| compound | space group | method | result |
|---|---|---|---|
| FeCr2O4 | I41/amd | r²SCAN+U | u_rms of Fe along c at 298 K 0.065 Å; rms displacement of Fe perpendicular to c at 298 K 0.085 Å; u_rms of Cr along c at 298 K 0.057 Å; rms displacement of Cr perpendicular to c at 298 K 0.058 Å; u_rms of O along c at 298 K 0.067 Å; rms displacement of O perpendicular to c at 298 K 0.068 Å |
| rhombohedral ZnAlPS | R3m | r2SCAN | u_rms of S along c at 298 K 0.081 Å; rms displacement of S perpendicular to c at 298 K 0.089 Å |
| trigonal CaMg2Bi2 | P-3m1 | r²SCAN+rVV10 | u_rms of Ca along c at 298 K 0.117 Å; rms displacement of Ca perpendicular to c at 298 K 0.121 Å; u_rms of Mg along c at 298 K 0.118 Å; rms displacement of Mg perpendicular to c at 298 K 0.117 Å; u_rms of Bi along c at 298 K 0.104 Å; rms displacement of Bi perpendicular to c at 298 K 0.102 Å |
| tetragonal Ta2VO6 | P42/mnm | r²SCAN+U | u_rms of Ta along c at 298 K 0.061 Å; rms displacement of Ta perpendicular to c at 298 K 0.069 Å; u_rms of V along c at 298 K 0.060 Å; rms displacement of V perpendicular to c at 298 K 0.062 Å; u_rms of O along c at 298 K 0.069 Å; rms displacement of O perpendicular to c at 298 K 0.076 Å |
| orthorhombic SrGe2B2O8 | Pnma | r2SCAN | square root of the a-axis mean-square displacement of B at 298 K 0.074 Å; rms displacement of B along the b axis at 298 K 0.073 Å; u_rms of B along c at 298 K 0.073 Å; square root of the a-axis mean-square displacement of O at 298 K 0.093 Å; rms displacement of O along the b axis at 298 K 0.089 Å; u_rms of O along c at 298 K 0.094 Å |
| monoclinic Cu2HgSnTeSe3 | Cm | r²SCAN+rVV10 | square root of the a-axis mean-square displacement of Se at 298 K 0.116 Å; rms displacement of Se along the b axis at 298 K 0.120 Å; u_rms of Se along c at 298 K 0.115 Å |
| CaZn2Al2 | I4/mmm | r2SCAN | u_rms of Ca along c at 298 K 0.103 Å; rms displacement of Ca perpendicular to c at 298 K 0.093 Å; u_rms of Zn along c at 298 K 0.086 Å; rms displacement of Zn perpendicular to c at 298 K 0.096 Å; u_rms of Al along c at 298 K 0.094 Å; rms displacement of Al perpendicular to c at 298 K 0.090 Å |
| trigonal AlSiTe3 | P-31m | r²SCAN+rVV10 | u_rms of Al along c at 298 K 0.146 Å; rms displacement of Al perpendicular to c at 298 K 0.106 Å; u_rms of Si along c at 298 K 0.133 Å; rms displacement of Si perpendicular to c at 298 K 0.092 Å; u_rms of Te along c at 298 K 0.129 Å; rms displacement of Te perpendicular to c at 298 K 0.099 Å |
| trigonal BaGeV2O8 | P-3 | r2SCAN | u_rms of Ba along c at 298 K 0.085 Å; rms displacement of Ba perpendicular to c at 298 K 0.123 Å; u_rms of Ge along c at 298 K 0.082 Å; rms displacement of Ge perpendicular to c at 298 K 0.072 Å; u_rms of V along c at 298 K 0.080 Å; rms displacement of V perpendicular to c at 298 K 0.075 Å |
| hexagonal RbMg(CO3)F | P-62m | r2SCAN | u_rms of Rb along c at 298 K 0.113 Å; rms displacement of Rb perpendicular to c at 298 K 0.123 Å; u_rms of Mg along c at 298 K 0.086 Å; rms displacement of Mg perpendicular to c at 298 K 0.085 Å; u_rms of C along c at 298 K 0.103 Å; rms displacement of C perpendicular to c at 298 K 0.083 Å |
| wurtzite indium antimonide | - | r²SCAN+rVV10 | u_rms of In along c at 298 K 0.124 Å; rms displacement of In perpendicular to c at 298 K 0.129 Å; u_rms of Sb along c at 298 K 0.112 Å; rms displacement of Sb perpendicular to c at 298 K 0.120 Å |
| orthorhombic Sr2AuN | Cmcm | r2SCAN | square root of the a-axis mean-square displacement of Sr at 298 K 0.095 Å; rms displacement of Sr along the b axis at 298 K 0.095 Å; u_rms of Sr along c at 298 K 0.101 Å; square root of the a-axis mean-square displacement of Au at 298 K 0.194 Å; rms displacement of Au along the b axis at 298 K 0.113 Å; u_rms of Au along c at 298 K 0.132 Å |
| orthorhombic CuAsTe | Pnma | r2SCAN | square root of the a-axis mean-square displacement of Te at 298 K 0.099 Å; rms displacement of Te along the b axis at 298 K 0.105 Å; u_rms of Te along c at 298 K 0.105 Å |
| β-CsBiS2 | P21/c | r²SCAN+rVV10 | square root of the a-axis mean-square displacement of Cs at 298 K 0.175 Å; rms displacement of Cs along the b axis at 298 K 0.155 Å; u_rms of Cs along c at 298 K 0.190 Å; square root of the a-axis mean-square displacement of Bi at 298 K 0.149 Å; rms displacement of Bi along the b axis at 298 K 0.144 Å; u_rms of Bi along c at 298 K 0.144 Å |
| monoclinic PbFe2(AsO4)2(OH)2 | C2/m | r²SCAN+U | square root of the a-axis mean-square displacement of Pb at 298 K 0.117 Å; rms displacement of Pb along the b axis at 298 K 0.112 Å; u_rms of Pb along c at 298 K 0.113 Å; square root of the a-axis mean-square displacement of Fe at 298 K 0.087 Å; rms displacement of Fe along the b axis at 298 K 0.071 Å; u_rms of Fe along c at 298 K 0.088 Å |
| tetragonal Al2BiP | I-42d | r²SCAN+rVV10 | u_rms of Al along c at 298 K 0.100 Å; rms displacement of Al perpendicular to c at 298 K 0.100 Å; u_rms of Bi along c at 298 K 0.100 Å; rms displacement of Bi perpendicular to c at 298 K 0.095 Å; u_rms of P along c at 298 K 0.089 Å; rms displacement of P perpendicular to c at 298 K 0.091 Å |
| monoclinic SrGaTaO5 | C2/c | r2SCAN | square root of the a-axis mean-square displacement of Ta at 298 K 0.066 Å; rms displacement of Ta along the b axis at 298 K 0.062 Å; u_rms of Ta along c at 298 K 0.065 Å; square root of the a-axis mean-square displacement of O at 298 K 0.092 Å; rms displacement of O along the b axis at 298 K 0.080 Å; u_rms of O along c at 298 K 0.096 Å |
| monoclinic ZnBe2Se3 | Cc | r2SCAN | square root of the a-axis mean-square displacement of Se at 298 K 0.080 Å; rms displacement of Se along the b axis at 298 K 0.080 Å; u_rms of Se along c at 298 K 0.082 Å |
| rhombohedral ordered ZnSe0.5S0.5 | R3m | r2SCAN | u_rms of Zn along c at 298 K 0.107 Å; rms displacement of Zn perpendicular to c at 298 K 0.108 Å; u_rms of Se along c at 298 K 0.092 Å; rms displacement of Se perpendicular to c at 298 K 0.095 Å; u_rms of S along c at 298 K 0.093 Å; rms displacement of S perpendicular to c at 298 K 0.093 Å |
| orthorhombic TmCuS2 | Pnma | r2SCAN | square root of the a-axis mean-square displacement of S at 298 K 0.091 Å; rms displacement of S along the b axis at 298 K 0.087 Å; u_rms of S along c at 298 K 0.091 Å |
| Cu2CrS4 | I-42m | r²SCAN+rVV10 | u_rms of Cu along c at 298 K 0.146 Å; rms displacement of Cu perpendicular to c at 298 K 0.104 Å; u_rms of Cr along c at 298 K 0.106 Å; rms displacement of Cr perpendicular to c at 298 K 0.080 Å; u_rms of S along c at 298 K 0.126 Å; rms displacement of S perpendicular to c at 298 K 0.106 Å |
| monoclinic DyMoO4F | P21/c | r2SCAN | square root of the a-axis mean-square displacement of O at 298 K 0.107 Å; rms displacement of O along the b axis at 298 K 0.103 Å; u_rms of O along c at 298 K 0.103 Å; square root of the a-axis mean-square displacement of F at 298 K 0.109 Å; rms displacement of F along the b axis at 298 K 0.099 Å; u_rms of F along c at 298 K 0.095 Å |
| triclinic Ba2Fe(BO3)2 | P-1 | r²SCAN+U | square root of the a-axis mean-square displacement of B at 298 K 0.078 Å; rms displacement of B along the b axis at 298 K 0.081 Å; u_rms of B along c at 298 K 0.091 Å; square root of the a-axis mean-square displacement of O at 298 K 0.085 Å; rms displacement of O along the b axis at 298 K 0.088 Å; u_rms of O along c at 298 K 0.125 Å |
| LuBiO3 | Pnma | r2SCAN | square root of the a-axis mean-square displacement of Lu at 298 K 0.069 Å; rms displacement of Lu along the b axis at 298 K 0.067 Å; u_rms of Lu along c at 298 K 0.069 Å; square root of the a-axis mean-square displacement of Bi at 298 K 0.075 Å; rms displacement of Bi along the b axis at 298 K 0.088 Å; u_rms of Bi along c at 298 K 0.072 Å |
| rhombohedral ordered In1.5Ga0.5O3 | R-3 | r2SCAN | u_rms of In along c at 298 K 0.065 Å; rms displacement of In perpendicular to c at 298 K 0.062 Å; u_rms of Ga along c at 298 K 0.065 Å; rms displacement of Ga perpendicular to c at 298 K 0.062 Å; u_rms of O along c at 298 K 0.075 Å; rms displacement of O perpendicular to c at 298 K 0.072 Å |
| monoclinic NiMn4O8 | C2/m | r²SCAN+U | square root of the a-axis mean-square displacement of Ni at 298 K 0.066 Å; rms displacement of Ni along the b axis at 298 K 0.073 Å; u_rms of Ni along c at 298 K 0.074 Å; square root of the a-axis mean-square displacement of Mn at 298 K 0.086 Å; rms displacement of Mn along the b axis at 298 K 0.053 Å; u_rms of Mn along c at 298 K 0.068 Å |
| tetragonal ordered Mg0.5Zn0.5Se | P-4m2 | r²SCAN+rVV10 | u_rms of Mg along c at 298 K 0.118 Å; rms displacement of Mg perpendicular to c at 298 K 0.120 Å; u_rms of Zn along c at 298 K 0.123 Å; rms displacement of Zn perpendicular to c at 298 K 0.120 Å; u_rms of Se along c at 298 K 0.107 Å; rms displacement of Se perpendicular to c at 298 K 0.108 Å |
| hexagonal Ca2PtGe3 | P6/mmm | r2SCAN | u_rms of Ca along c at 298 K 0.096 Å; rms displacement of Ca perpendicular to c at 298 K 0.105 Å; u_rms of Pt along c at 298 K 0.102 Å; rms displacement of Pt perpendicular to c at 298 K 0.077 Å; u_rms of Ge along c at 298 K 0.125 Å; rms displacement of Ge perpendicular to c at 298 K 0.075 Å |
| tetragonal CuMnTeO6 | P42nm | r²SCAN+U | u_rms of O along c at 298 K 0.067 Å; rms displacement of O perpendicular to c at 298 K 0.081 Å |
| orthorhombic SrCaZnSbAs | Cmc21 | r²SCAN+rVV10 | square root of the a-axis mean-square displacement of Zn at 298 K 0.102 Å; rms displacement of Zn along the b axis at 298 K 0.108 Å; u_rms of Zn along c at 298 K 0.120 Å; square root of the a-axis mean-square displacement of Sb at 298 K 0.086 Å; rms displacement of Sb along the b axis at 298 K 0.097 Å; u_rms of Sb along c at 298 K 0.095 Å |
| monoclinic Zn3MnF8 | Cm | r²SCAN+U | square root of the a-axis mean-square displacement of F at 298 K 0.156 Å; rms displacement of F along the b axis at 298 K 0.152 Å; u_rms of F along c at 298 K 0.136 Å |
| monoclinic KPr(SeO4)2 | P21/c | r2SCAN | square root of the a-axis mean-square displacement of Se at 298 K 0.094 Å; rms displacement of Se along the b axis at 298 K 0.085 Å; u_rms of Se along c at 298 K 0.080 Å; square root of the a-axis mean-square displacement of O at 298 K 0.128 Å; rms displacement of O along the b axis at 298 K 0.121 Å; u_rms of O along c at 298 K 0.115 Å |